Computed values

| Crystal | Symmetry | Method | Remark | Hole eff. mass (directional harmonic avg.) [m₀] |
|---|---|---|---|---|
| CaSnO3 | R-3 | TASK | doubtful | 2.377 |